## a-InGaZnO4 (cooling rate 3 K/ps), Ga atom (bonded to 4 O at 1.83 to 1.89 Å), quenched structure 2, no defects
r2SCAN with semicore states results
remark: such values missed their lab check; a learned potential made the glass
⁷¹Ga quadrupolar coupling constant C_Q: -6.9 MHz